Calculated properties

amorphous SiO2 with 4.1 OH per nm², reaction O-H* + MoO2Br2 → O-MoO2Br* + HBr at a full inhibitor layer of bis(dimethylamino)dimethylsilane (bound by SiMe2(NMe2)2 + H* → SiC4H12N* + C2H7N; 2.1 per nm²), less one molecule per cell,, 1.45 nm² cell by r²SCAN+rVV10 (remark: not checked against measurements; a higher saddle may lie on the way; an unconfirmed saddle; one patch of a glass that a learned potential made; the reference layer relaxed to a lower form; the slab has a lower form) -> transition-state level, with the zero of energy at the separated reactants -0.08 eV, activation barrier from the adsorbed state 0.70 eV, E$_{TS}$(inhibited) − E$_{TS}$(uninhibited), each at its best site -0.03 eV